DFT results

Formula, Space group, System, Method, Thermopower S with 1e+18 carriers/cm³ at 600 K [uV/K], Thermopower S with 1e+19 carriers/cm³ at 600 K [uV/K], Thermopower S with 1e+20 carriers/cm³ at 600 K [uV/K], Thermopower S with 1e+21 carriers/cm³ at 600 K [uV/K]
rock-salt zirconium carbide, Fm-3m, holes, HSE06 + spin-orbit coupling, -15, -15, -15, -7